Formula	Symmetry	Case	Method	Result
bismuth magnesium oxide (Bi2MgO4)	P4_2/mbc	(110) facet	r2SCAN meta-GGA	ionization potential 6.3 eV
rubidium gadolinium scandium oxide (Rb2GdScO4)	P2/c	-	PBEsol ΔSCF	Stokes shift of Ce³⁺ 0.31 eV
ZrTi2O6	P1	(1-10) surface	r2SCAN meta-GGA	surface energy 1.3 J/m2
ZrMo2C3	P63/mmc	-	DFT-LDA	density 8.27 g/cm³; energy above competing phases 36 meV/atom; states at Fermi level 0.21 per eV per atom
Mg34SiTe36	Pm	-	r2SCAN+rVV10	bulk modulus 36 GPa
cadmium zinc tin oxide (CdZnSn2O6)	Ibca	-	r2SCAN meta-GGA	bulk modulus 163 GPa
La-Y-Au-Bi compound La4YAu2Bi	P2_12_12_1	-	r2SCAN+rVV10	density 8.37 g/cm³; energy above competing phases 70 meV/atom; cohesive energy 4.67 eV/atom; states at Fermi level 0.93 per eV per atom
potassium lead copper iodide (K5Pb3CuI12)	P1	-	HSEsol	volume 46 Å³/atom
lithium thorium germanide (Li2ThGe2)	P2_1/m	-	r2SCAN meta-GGA	formation energy -0.6 eV/atom
Pt2CuB	Cmcm	(010) surface	r2SCAN meta-GGA	surface energy 1.7 J/m2
Ti-Re-Os-Pd compound Ti5Re3OsPd	P4/mmm	(112) facet	r2SCAN meta-GGA	surface energy 3.0 J/m2
Y4RhSe3	I-43m	(310) surface	r2SCAN meta-GGA	surface energy 0.9 J/m2
KTaSi2O7	P4bm	-	r2SCAN meta-GGA	magnetic moment 0.0 μB/atom
ZnBeSiO4	I-4	-	DD-r2SCANH with spin-orbit coupling	excess of the least direct gap over the band gap by DD-r2SCANH 0.38 eV
Mn-Fe-Al compound MnFe4Al	Pmma	-	r2SCAN meta-GGA	volume 12 Å³/atom
Mg7AlSbTe7	Pmm2	-	r2SCAN+rVV10	magnetic moment 0.0 μB/atom